Simulation summary

strontium bismuth oxide Sr<sub>2</sub>Bi<sub>2</sub>O<sub>7</sub> [No. 74], barium replacing strontium (site 1 of 2), on 1 of 8 sublattice sites by mBEEF (remark: doubtful: it includes the strain energy of another functional's geometry) -> substitution energy 0.40 eV